alpha-quartz SiO$_{2}$, F$_{\mathrm{i}}$-N$_{\mathrm{O}}$ complex, in its lowest form at each charge by DFT-HSE06 (remark: the supercell may bias an open shell's anisotropy; not checked against measurements) => lowest principal elastic dipole moment at charge -1 and E$_{F}$ = E$_{v}$ (positive sign: defect expands the lattice) 2.3 eV, middle of the three eigenvalues of the elastic dipole P, charge state q = -1, Fermi level pinned at the VBM, P > 0 for expansion 6.6 eV, maximum principal elastic dipole, charge -1, E$_{F}$ − E$_{VBM}$ = 0 (positive for expansion) 8.6 eV
Mo (Im-3m), Pt on Mo's site next to a vacancy of Mo, in the lowest form on its migration path by DFT-r2SCAN (remark: a rival form or path lies close; the same calculation in PBEsol missed its lab check) => P$_{min}$, lowest principal value of the elastic dipole tensor P$_{ij}$ (P > 0 for expansion) -13.2 eV, middle principal value of the elastic dipole tensor P$_{ij}$ (positive = expands the crystal) -10.5 eV, largest principal value of the elastic dipole tensor (positive for lattice expansion) -10.5 eV